First-principles data

We ran r2SCAN+rVV10 on the (100) Ba2CdBi2 surface (space group Cmc21) (7.5 Å thick film) and found that its surface energy is 0.76 J/m². We ran HSE12s on the (100) surface of Pt7Ag5 (space group P2/m) (17.8 Å film) and found that its work function is 5.17 eV. When the neutral O_{i} defect in Sr2CoZnO2Se2 (space group Cm) (supercell of 32 atoms) is calculated with DFT-PBEsol, the net spin moment of the cell is 0.000 μB and the largest spin moment on one atom is 1.968 μB. We ran DFT-r2SCAN on Ag3Al7 (space group C2/m) and found that its lattice constant a is 20.32 Å, its lattice constant b is 2.910 Å, its lattice constant c is 5.606 Å, its density is 5.201 g/cm³, its mean distance to the nearest neighbour is 2.794 Å and its β of the conventional cell is 99.17 °. When the (110) Ti3In surface (space group Fm-3m) (6.9 Å thick film) is calculated with v2-sregTM, the density of states within about 0.2 eV of the Fermi level is 1.093 states/eV per atom and the spin polarisation near the Fermi level is -7.81 %. When a neutral Cu interstitial in CaInVF6 (space group P312) (27-atom cell) is calculated with DFT-PBEsol, the largest shift of a host atom is 0.600 Å. When a 2D form of HfMoSn3Se10 (space group Cm) (2-layer slab) is calculated with r2SCAN+rVV10, the density of states within about 0.2 eV of the Fermi level is 0.267 states/eV per atom. We ran DFT-HSE06 on the (010) surface of InGa3N3As (space group Cm) (7.0 Å film) and found that its ionization potential is 5.60 eV. When the Sr_{Y} defect in yttrium oxytungstate (Y2WO6) (space group P42/mnm) (sublattice concentration 1/8) is calculated with DFT-r2SCAN, the lattice constant a is 4.999 Å, the lattice constant c is 9.990 Å, the mean distance from the doped site to its 6 nearest neighbours is 2.415 Å and the change in volume per atom is 2.198 %. When the (001) Ti3Ga2N surface (space group P4132) (5.1 Å thick film) is calculated with r2SCAN+rVV10, the density of states within about 0.2 eV of the Fermi level is 0.776 states/eV per atom. We ran DFT-r2SCAN on Mg2Au3Ag3 (space group Immm) and found that its density of states within about 0.4 eV of the Fermi level is 0.264 states/eV per atom. When the (100) surface of BaIn2Te4 (space group I422) (16.9 Å film) is calculated with HLE17, the ionization potential is 6.69 eV.